{"formula": "reaction Ru(Me-amd)(CO)* → Ru(CO)* + Me-amd* on Ru(10-11)", "case": "Me-amd: N,N'-dimethylacetamidinate", "xc": "harmonic transition-state theory on r2SCAN+rVV10//rev-vdW-DF2", "remark": "the same calculation in rev-vdW-DF2 missed its lab check on barriers; close to its periodic image, so may depend on the cell's size", "decadic logarithm of the forward rate coefficient in s⁻¹ at 200 °C": 9.2, "decadic logarithm of the forward rate coefficient in s⁻¹ at 300 °C": 10.1, "decadic logarithm of the forward rate coefficient in s⁻¹ at 400 °C": 10.8}
{"formula": "the reaction H2* + F* → HF* + H* on Ir(211)", "xc": "r2SCAN+rVV10//rev-vdW-DF2", "remark": "the same calculation in rev-vdW-DF2 missed its lab check; the program warned about an electronic state; the path may rise further; only an estimate, as no saddle converged", "E_act vs. separately adsorbed reactants [eV]": 0.11}
{"formula": "a-InGaZnO (In:Ga:Zn = 2:2:1)", "case": "O atom (bonded to 1 In and 2 Ga at 1.83 to 2.19 Å), sample 6, generated by quenching, no defect introduced", "xc": "LAK on r2SCAN geometries", "remark": "such values missed their lab check; a learned potential made the glass; the sign means little, as η is near 1", "¹⁷O QCC (C_Q) [MHz]": 2.36}
{"formula": "ZrO2(-111) (monoclinic, clean surface)", "case": "C atom (bonded to 3 H and C; one of 2 alike) of intact adsorbed acetylacetone (enol), θ = 0.75 nm⁻²", "xc": "HSE06 ΔSCF on r2SCAN+rVV10 geometries", "remark": "its lab check passed, but had no case like this; at best metastable, as a reacted form is lower", "C 1s binding energy (referenced to the vacuum level of the adsorbate-free surface, calibrated to one measured line) [eV]": 289.85}
{"formula": "amorphous InGaZnO4", "case": "Ga atom (bonded to 4 O; 3.65 Å from the defect) at interstitial H (charge -1; as a hydroxyl; nearest metals Ga at 2.5 Å, Zn at 2.7 Å, In at 3.0 Å, In at 3.2 Å and Zn at 3.6 Å)", "xc": "r²SCAN", "remark": "not checked against measurements; a learned potential made the glass; metals trap two of the electrons, and in HSE06 such forms are almost never as stable as charge +1; includes a lasting rearrangement of the glass; without the cell's charged background, about 0.2 eV higher per unit of positive charge; with the core hole its sign may differ", "Ga 1s binding energy shift in the initial-state approximation, relative to the Ga mean in the pristine film [eV]": -0.16, "Ga 1s binding energy shift without final-state effects, relative to the same atom in the absence of the defect [eV]": -0.06}
{"formula": "adlayer of EtCp on Al/Co-terminated CoAl(110)", "case": "supercell area of 1.6 nm²", "xc": "optB88-vdW//rev-vdW-DF2", "remark": "not checked against measurements; lies above a mixture of thinner and denser layers in rev-vdW-DF2", "mean reaction energy per adsorbate for forming the adlayer from CH4(g) and H2(g), at 3.1 nm⁻² [eV]": 6.03}
{"formula": "clean Cu(111) surface after uptake of 6.1 I atoms/nm²", "case": "removal of one surface atom as Cu(g), 0.66 nm² supercell", "xc": "RPBE//r2SCAN+rVV10", "remark": "not checked against measurements; an upper bound", "ΔE_rem (minimum over sites found, any ligands supplied by the surface) [eV]": 3.38}
{"formula": "reaction [WO2F2(H2O)2] + HF ⇌ [WOF3(OH)(H2O)] + H2O in aqueous solution", "xc": "DLPNO-CCSD(T)/CBS//B3LYP-D4 plus ωB97M-V/SMD solvation with no outer waters", "remark": "not checked against measurements, and ωB97M-V/SMD's mean absolute error on binding constants is 8.1 log units", "decimal logarithm of the equilibrium constant K at 25 °C": -0.8}
{"formula": "[Ir(H2O)6]3+ = [Ir(OH)(H2O)5]2+ + H+ (aqueous)", "xc": "ωB97M-V/SMD//B3LYP-D4 with 12 explicit outer waters plus a DLPNO-CCSD(T) correction found without them", "remark": "the same calculation in ωB97M-V/SMD missed its lab check; the method's mean absolute error on like measurements is 1.9 log units", "acidity constant pK_a at 25 °C": 1.9}
{"formula": "the gas-phase dissociation Ru(EtCp) → Ru + EtCp", "xc": "CCSD(T)//ωB97X-D3(BJ)", "remark": "not checked against measurements; some of this molecule's thresholds have a large triples correction; an atom's spin-orbit lowering may be too small", "bond dissociation energy D_0 [eV]": 3.43}
{"formula": "diamond cubic Si", "sg": "Fd-3m, #227", "case": "Zn(Si)–In(Si) complex, charge -1, atom: In with 3 Si at 2.52 Å and 1 Zn at 2.85 Å, part of the defect", "xc": "r2SCAN ΔSCF", "remark": "such values missed their lab check, which had only other elements; one k-point can split like atoms by about 0.3 eV", "initial-state term of ΔE_B(In 3d) (reference: In on the Si site, defect charge -1) [eV]": 0.70}
{"formula": "gas-phase insertion pathway from InF3 + SiH2 to In(SiH2F)F2", "xc": "PBE0-D3(BJ)//ωB97X-D3(BJ)", "ΔH_r(T = 298 K) [kJ mol⁻¹]": -373.0}